Calculated properties

Formula	Space group	Case	Method	Remark	Result
Y2CdMgAs2O2	#115	-	PBEsol	-	mean electron effective mass 1.41 electron masses
Zr2TiZn3(1 0 1)	#123	12.2 Å film	vdW-DF3-opt1	-	density of states within about 0.2 eV of the Fermi level 0.968 states/eV per atom
Ga2Al6N4Sb3As	#8	-	PBEsol	-	formation energy -0.36 eV per atom
Pd2In3	#164	molybdenum substituting for indium (11-fold site), 1 in 18	HSE06	doubtful: it includes the strain energy of another functional's geometry	substitution energy 2.65 eV
HfZr5GaSb2	#38	-	BEEF-vdW	-	formation energy -0.60 eV per atom
Ba2NiF6	-	(0001) film, about 9 Å thick (on the ordered crystal's own axes), with Sr for the outermost Ba	HISS	-	electron affinity 0.66 eV
AuGaSe2	#33	-	r2SCAN	-	formation energy -0.42 eV per atom
NbMnIrAl	F-43m	(110) surface, 10.7 Å film	HSE06	-	ionization potential 4.91 eV
NbMnAs	P-62m	neutral Mn-on-As antisite (next to 3 Mn and 6 Nb), 27-atom cell	r²SCAN+rVV10	not the ground state; doubtful: the cells may be in different spin or electronic states, so their differences needn't come from the stated change	density of states within about 0.4 eV of the Fermi level 0.663 states/eV per atom; spin polarisation near the Fermi level 3.96 %; net spin moment of the cell 27.3 μB
K2ScSbTe4	#10	-	DD-r²SCANH	-	theoretical widest gap near the Fermi level 1.704 eV; theoretical gap between filled and empty levels 1.704 eV
PtPdTe4	C2/m	-	HISS	-	density of states within about 0.4 eV of the Fermi level 0.324 states/eV per atom
ordered Hf0.5Zr0.5Zn2	-	(100) thin film, about 8 Å thick ({11-20} on the underlying hexagonal axes)	optB88-vdW	-	work function 4.01 eV
Ba2TlNbO6	#148	-	DD-r²SCANH	-	theoretical widest gap near the Fermi level 4.199 eV; theoretical gap between filled and empty levels 4.199 eV
Au2SnSb(11-20)	#160	4.1 Å film	HISS+SOC	-	work function 4.86 eV
Bi3Se4	R-3m	Al substituting for Bi (site 2 of 2), 1 in 12	vdW-DF2	doubtful: it includes the strain energy of another functional's geometry	substitution energy -0.35 eV
lead sesquioxide(0 0 1)	#62	11.7 Å film	HISS	doubtful: the cells may differ in a second way, such as a distortion that only some of them made, so their differences needn't come from the stated change	electron affinity 3.49 eV
In2Al4AsPSb4	#8	-	HSE06	-	density 4.529 g/cm³; mean distance to the nearest neighbour 2.605 Å; lattice constant a 22.53 Å; lattice constant b 4.306 Å; lattice constant c 7.451 Å; β of the conventional cell 109.3 °
AlAsSiS	#156	freestanding sheet, 1 layer	evGW0@r²SCAN	-	theoretical band gap 3.26 eV
Pt2Ni6Ge3Si5	#6	neutral silicon vacancy (site 4 of 5), 32-atom cell	r²SCAN+rVV10	-	density of states within about 0.4 eV of the Fermi level 0.297 states/eV per atom
ZrIrCuAl(1 1 0)	#216	8.9 Å film	r2SCAN	-	surface energy 1.68 J/m²
powellite (calcium molybdate)	-	gallium substituting for calcium, 1 in 4	LDA	doubtful: it includes the strain energy of another functional's geometry	substitution energy 5.97 eV
MgCdZn2Te4(11-20)	#160	11.0 Å film	HSE06	-	ionization potential 5.84 eV
GaAlSTeSe	P1	-	B3LYP	-	theoretical band gap 3.25 eV
Co3Ag2Cu2	R3m	-	EAM (force field)	-	bulk modulus 136 GPa
Pd2AuSi4	#166	neutral palladium vacancy, 28-atom cell	HSEsol	-	density of states within about 0.4 eV of the Fermi level 0.274 states/eV per atom
D03 Fe3Ga	-	indium substituting for iron (next to 4 Fe and 4 Ga), 1 in 24	r²SCAN+rVV10	-	substitution energy 1.10 eV
Ba2PbF6	Immm	(001) surface, 19.2 Å film	r²SCAN+rVV10	-	ionization potential 5.31 eV
InGa3P2As2	R3m	-	r2SCAN	-	lattice constant a 4.003 Å; lattice constant c 78.98 Å
TaNi2Al	Fm-3m	(110) surface, 6.3 Å film	LDA	-	work function 4.66 eV
MgRuNiGa	F-43m	(110) surface, 4.2 Å film	PBEsol	-	density of states within about 0.2 eV of the Fermi level 1.316 states/eV per atom
Mg4ZnGa(1 1 0)	#123	11.5 Å film	PET-OMat-S (machine-learned potential)	-	surface energy 0.60 J/m²
Cd2Hg2STe3	P3m1	neutral Cd vacancy (next to 4 Te), 32-atom cell	r2SCAN	-	mean outward shift of the defect site's first shell of neighbours -0.256 Å; largest shift of a host atom 0.281 Å